Computed values

Compound  Method  Shortest Ti–N bond length between adsorbate and surface [Å]  Shortest Ti-Ti bond length at the adsorbate/surface interface [Å]  Shortest C–Ti bond length between adsorbate and surface [Å]  Shortest Cl–Ti bond length between adsorbate and surface [Å]  max. Ti-C bond length (adsorbate) [Å]  Length of the longest C-C bond within the adsorbed species [Å]
TiCpCl adsorbed on N/Ti-terminated TiN(100)  rev-vdW-DF2  1.95  2.96  2.66  2.56  2.41  1.44